First-principles data

* monoclinic KLa2NbO6 (C2/m), +1.5% equibiaxial strain in (010): DFT-HSE06 volume 16 Å^3/atom
* rhombohedral ordered Sn0.5Ge0.5S0.5Te0.5 (R3m), +2.4% equibiaxial strain in (0001): DFT-r2SCAN computed min. direct gap 0.579 eV
* triclinic Na2La4Ta2S11O (P1), 3 GPa: DFT-r2SCAN volume 22 Å^3/atom
* hexagonal TiZrSnC (P-6m2): DFT-PBEsol wavenumber of the lowest-lying optical phonon at the Brillouin zone centre (negative if imaginary) 68.74 1/cm, ρab (phonon-limited, 300 K) 13.87 μΩ-cm, 300 K lattice-scattering resistivity along c 44.28 μΩ-cm, electron-phonon coupling parameter 0.310, average distance an electron travels between collisions at 300 K 8.801 nm
* tetragonal Ag4BC (P4/mmm): vdW-DF-cx volume 14 Å^3/atom
* monoclinic CaCdAg4S4 (C2/m): DFT-HSE06 computed min. direct gap 0.977 eV
* orthorhombic NbAu (Pmma), in the NbPt lattice: r2SCAN+SOC (remark: doubtful) Fermi-surface average of vF 4.470 10⁵ m/s
* GaAlN2 (R3m): DFT-HSE06 mass density 4.756 g/cm^3, mean nearest-neighbour (NN) spacing 1.906 angstrom, lattice parameter along the a axis 3.134 angstrom, cell parameter along the c axis 30.71 angstrom, N-site bond length averaged over the 4 nearest neighbours 1.919 angstrom
* monoclinic ordered CrIn0.5Ga0.5O3 (Pm): DFT-PBEsol magnetic moment 0.6 μB per atom
* cubic La3ScO (Pm-3m): PET-OMAD-S (machine-learned potential) wavenumber of the lowest-lying optical phonon at the Brillouin zone centre (negative if imaginary) 55.31 1/cm
* rhombohedral ordered In0.5Ga0.5P (R3m), in the InGaAs2 lattice: DFT-r2SCAN computed E_gap 0.6 eV [experiment: In0.5Ga0.5P (phase not stated): band gap 1.83 eV (p-type)]
* HfGe2 (P6222), on the lattice of TaGe2: DFT-PBEsol DOS within ~0.2 eV of EF 0.346 states/eV per atom